First-principles data

When the (100) surface of BaZrIr (space group P4/nmm) (7.0 Å film) is calculated with DFT-r2SCAN, the average nearest-neighbor distance is 2.884 Å, the z_max − z_min of the slab's atomic positions is 5.208 Å and the minimum atomic pair distance r_min is 2.516 Å.
When a two-dimensional crystal of TaBSe (space group R-3m) (1-layer-thick film) is calculated with r²SCAN+D3(BJ), the average nearest-neighbor distance is 2.289 Å, the thickness t measured between outermost atomic centres is 6.636 Å and the unit-cell edge length a is 3.241 Å.
When the W6V7(10-11) surface (space group R-3m) (d_slab = 8.4 Å) is calculated with DFT-r2SCAN, the average nearest-neighbor distance is 2.501 Å, the z_max − z_min of the slab's atomic positions is 7.746 Å and the minimum atomic pair distance r_min is 2.151 Å.
We ran DFT-r2SCAN on the InRh2Hf2(100) surface (space group P4/mbm) (d_slab = 7.5 Å) and found that its average nearest-neighbor distance is 2.710 Å, its z_max − z_min of the slab's atomic positions is 5.838 Å and its minimum atomic pair distance r_min is 2.623 Å.
When a two-dimensional crystal of Pt2IrS6 (space group C2/m) (2L) is calculated with r²SCAN+D3(BJ), the average nearest-neighbor distance is 2.368 Å, the thickness t measured between outermost atomic centres is 7.802 Å and the mean interlayer spacing ⟨d⟩ is 5.302 Å.
When the Ga3Cu3Pd(0001) surface (space group P63/m) (d_slab = 8.3 Å) is calculated with DFT-r2SCAN, the average nearest-neighbor distance is 2.561 Å, the z_max − z_min of the slab's atomic positions is 6.612 Å and the minimum atomic pair distance r_min is 2.533 Å.
When the (010) surface of CsK2Br3 (space group Immm) (6.9 Å film) is calculated with DFT-HSE06, the average nearest-neighbor distance is 3.355 Å, the z_max − z_min of the slab's atomic positions is 4.037 Å and the minimum atomic pair distance r_min is 3.295 Å.
When the Ni2CoNaO6(100) surface (space group C2/m) (d_slab = 9.3 Å) is calculated with DFT-r2SCAN, the average nearest-neighbor distance is 1.880 Å, the z_max − z_min of the slab's atomic positions is 8.964 Å and the minimum atomic pair distance r_min is 1.765 Å.
When the cobalt diselenide(100) surface (space group C2/m) (d_slab = 8.8 Å) is calculated with DFT-r2SCAN, the average nearest-neighbor distance is 2.307 Å, the z_max − z_min of the slab's atomic positions is 7.518 Å and the minimum atomic pair distance r_min is 2.252 Å.
We ran DFT-PBEsol on the HgGeSe(100) surface (space group P21/m) (d_slab = 15.7 Å) and found that its average nearest-neighbor distance is 2.701 Å, its z_max − z_min of the slab's atomic positions is 14.87 Å and its minimum atomic pair distance r_min is 2.540 Å.
We ran DFT-HSE06 on the gallium orthoniobate(010) surface (space group Pnc2) (d_slab = 4.7 Å) and found that its average nearest-neighbor distance is 1.796 Å, its z_max − z_min of the slab's atomic positions is 4.800 Å and its minimum atomic pair distance r_min is 1.685 Å.
When the Sn2BeMgAs4(100) surface (space group I-4) (d_slab = 14.4 Å) is calculated with DFT-HSE06, the average nearest-neighbor distance is 2.409 Å, the z_max − z_min of the slab's atomic positions is 14.56 Å and the minimum atomic pair distance r_min is 2.252 Å.
When the ZrMnS3(100) surface (space group P21/m) (d_slab = 13.9 Å) is calculated with DFT-PBEsol, the average nearest-neighbor distance is 2.434 Å, the z_max − z_min of the slab's atomic positions is 13.76 Å and the minimum atomic pair distance r_min is 2.387 Å.
We ran HSE06+D3 on a sheet of TaOI2 (space group C2/m) (2 layers) and found that its average nearest-neighbor distance is 2.375 Å, its thickness t measured between outermost atomic centres is 12.31 Å and its mean interlayer spacing ⟨d⟩ is 7.707 Å.
When the PdYGe2(001) surface (space group Cmcm) (d_slab = 8.5 Å) is calculated with DFT-r2SCAN, the average nearest-neighbor distance is 2.628 Å, the z_max − z_min of the slab's atomic positions is 6.483 Å and the minimum atomic pair distance r_min is 2.446 Å.
When the CrCoP2(010) surface (space group P21/m) (d_slab = 9.2 Å) is calculated with DFT-PBEsol, the average nearest-neighbor distance is 2.203 Å, the z_max − z_min of the slab's atomic positions is 7.796 Å and the minimum atomic pair distance r_min is 2.086 Å.